{"compound": "defect chalcopyrite CdGa2Se4", "space_group": "I-4", "method": "strained cells' levels (r2SCAN, without spin-orbit coupling)", "deformation potential constant for holes [eV]": 1.6}